Compound; Symmetry; Case; Method; Remark; Result
perovskite-type SrZrO₃; -; (110)-oriented film under 0% biaxial strain, space group P1̄, pseudocubic axes with a ≤ b, single domain, 0 K, constant strain; DFT (LDA); not checked against measurements; "average static dielectric constant 32.7; out-of-plane static κ 33.7; static εr (E ∥ a) 35.5; static permittivity εb 31.7; εc(0) 30.7"
one Mn atom on defect-free freestanding single-layer InSe; -; -; rev-vdW-DF2 on r2SCAN+rVV10 geometries; "not checked against measurements; the top is a crossing of two electronic states; may not be converged"; activation energy for penetration of the sheet from its lowest-energy site 0.71 eV
4H-SiC; P63mc; vacancy of Si next to a vacancy of Si, on the quasi-cubic site of Si and the quasi-cubic site of Si, net spin 3 μB at charge -1 and 4 μB at charge -2; HISS; "the same atoms are lower as another defect; the spin is unsure; the pair isn't bound at some charges; this method missed its lab check"; "double acceptor level (1−/2−) above Ev 2.09 eV; double acceptor level (1−/2−) below Ec 1.60 eV"
pair of neutral Fe and Ru atoms in vacuum; -; energies in the center-of-mass system, classical scattering by the repulsive branch of the lowest state identified; scalar-relativistic MP2; "not checked against measurements; less sure, as one determinant describes the pair poorly; far from CCSD(T), as second order isn't enough"; "σMT(E = 100 eV) 3.58 Å²; σMT(E = 300 eV) 2.36 Å²; σMT(E = 1000 eV) 1.36 Å²; σMT(E = 3000 eV) 0.731 Å²"